Task: estimate the rSCAN result for LiAgS (Cmme, orthorhombic).
Answer: mean electron effective mass 0.48 m_e

Q: What does HSE03 give for ordered Ge₀.₉Si₀.₁ (I4̄, tetragonal)?
A: The mean electron effective mass is 0.12 m_e.

Q: What does r2SCAN+rVV10 give for BiAsSeTe₂ (P2/m, monoclinic)?
A: The mean electron effective mass is 0.10 m_e.

Q: What does LDA give for ordered CuGa₀.₅Al₀.₅Te₂ (I4̄, tetragonal) (remark: doubtful)?
A: The mean electron effective mass is 0.20 m_e.

Q: What does BEEF-vdW give for Ba₂SrLa₄O₉ (R3, rhombohedral)?
A: The mean electron effective mass is 0.65 m_e.

Task: estimate the PBEsol result for KNa₂VO₄ (I4̄2m, tetragonal).
Answer: mean electron effective mass 2.22 m_e

Task: estimate the HLE17 result for Sr₂CdO₃ (I4/mmm, tetragonal).
Answer: mean electron effective mass 0.40 m_e

Q: What does PBEsol give for Cd₃Zn₄S₇ (R3m, rhombohedral)?
A: The mean electron effective mass is 0.14 m_e.

Q: What does PBEsol give for K₂InBiCl₆ (R3, rhombohedral)?
A: The mean electron effective mass is 0.76 m_e.

Q: What does optB86b-vdW give for W4Se5Te3 (P3m1)?
A: The mean electron effective mass is 0.49 m_e.

Q: What does r2SCAN+D3(BJ) give for MgCd2HgS4 (Amm2)?
A: The mean electron effective mass is 0.15 m_e.

Q: What does PBEsol give for ordered K₁.₅Na₀.₅Se (P4̄m2, tetragonal)?
A: The mean electron effective mass is 0.30 m_e.

Q: What does PBEsol give for Cu2CaSiS4 (I-42m) (remark: doubtful)?
A: The mean electron effective mass is 0.84 m_e.

Task: estimate the PBEsol result for CsCdGaCl₆ (P312, trigonal).
Answer: mean electron effective mass 0.70 m_e

Task: estimate the v2-sregTM result for Rb₂YBiTe₄ (P2/m, monoclinic) (remark: doubtful).
Answer: mean electron effective mass 0.25 m_e

Task: estimate the LDA result for ordered In₀.₂Al₀.₈N (I4̄, tetragonal).
Answer: mean electron effective mass 0.28 m_e

Q: What does EV93 give for ordered Cs₀.₂₅Rb₀.₅K₀.₂₅I (Cmmm, orthorhombic)?
A: The mean electron effective mass is 0.38 m_e.

Q: What does PBEsol give for LiCd2InTeSe3 (Cm)?
A: The mean electron effective mass is 0.12 m_e.

Task: estimate the PBEsol result for Na₂SiS₃ (Cmc2₁, orthorhombic) (remark: doubtful).
Answer: mean electron effective mass 0.78 m_e

Q: What does vdW-DF3-opt2 give for ordered P₂Se₀.₇₅S₀.₂₅ (Cm, monoclinic) (remark: doubtful: the gap is so narrow that the bands may be inverted)?
A: The mean electron effective mass is 0.30 m_e.

Q: What does HISS+SOC give for Tl₂ThSnS₄ (P2/m, monoclinic)?
A: The mean electron effective mass is 0.31 m_e.

Task: estimate the HSE03+SOC result for NaBiZr₂O₆ (R3, rhombohedral).
Answer: mean electron effective mass 0.76 m_e

Task: estimate the vdW-DF-C09 result for GePtO₄ (I4₁md, tetragonal).
Answer: mean electron effective mass 0.43 m_e

Q: What does mBEEF give for CdScAsSe (R3m, rhombohedral)?
A: The mean electron effective mass is 0.24 m_e.